First-principles data

MACE-MPA-0 (machine-learned potential) run on Zn6HfO8 (Fm-3m) finished: bulk modulus = 143 GPa
DFT-PBEsol run on Ag2Ga2La (No. 139) finished: volume = 20.4 Å³ per atom
DFT-HSE06 run on MoRuTi2 (No. 225) finished: density of states within about 0.2 eV of the Fermi level = 0.789 states/eV per atom, mean Fermi velocity = 5.503 10⁵ m/s
DD-r²SCANH run on ordered BaHf0.5Zr0.5O3 (No. 225), P = 10 GPa finished: theoretical band gap = 5.81 eV
DFT-r2SCAN run on SnO2 (C2/m) finished: lowest optical phonon at the zone centre (negative if imaginary) = 128.9 cm⁻¹
DFT-r2SCAN run on Ti2TaAl3 (Cmmm) finished: density = 6.127 g/cm³, mean distance to the nearest neighbour = 2.809 Å, lattice constant a = 3.989 Å, lattice constant b = 11.93 Å, lattice constant c = 4.074 Å, mean distance from the Ta site to its 12 nearest neighbours = 2.838 Å
PET-OMat-S (machine-learned potential) run on ordered Zr0.5Ti0.5N (No. 166) finished: volume = 10.9 Å³ per atom
DFT-HSE06 run on CuGe3NiO8 (No. 8), (100) biaxial strain, ε = -2.25% (remark: doubtful: two programs disagree under PBEsol) finished: net magnetic moment = 0.23 μB per atom
PET-MAD-S 1.6 (machine-learned potential) run on Al5AsBi2P2 (No. 119) (remark: without LO-TO splitting) finished: highest zone-center phonon frequency = 422 cm⁻¹
DFT-HSE06 run on AsB6P2Sb3 (No. 156) finished: theoretical smallest direct gap = 1.178 eV
DFT-HSE06 run on InO2PS2 (No. 1) finished: theoretical smallest direct gap = 4.135 eV
optB86b-vdW run on AlCaSiZn2 (No. 44) finished: formation energy = -0.35 eV per atom
PET-OMAD-S (machine-learned potential) run on Al6TaW (No. 12) finished: bulk modulus = 137 GPa
DFT-r2SCAN run on NbCo2Zn (Fm-3m), +2.4% biaxial strain in the (001) plane, other dimensions held finished: net magnetic moment = 0.28 μB per atom
DFT-PBEsol run on Nb3V2Cr (Cmmm) finished: density of states within about 0.2 eV of the Fermi level = 1.478 states/eV per atom
DFT-r2SCAN run on Ti2WNi (P4/mmm) finished: density of states within about 0.2 eV of the Fermi level = 0.863 states/eV per atom, mean Fermi velocity = 3.514 10⁵ m/s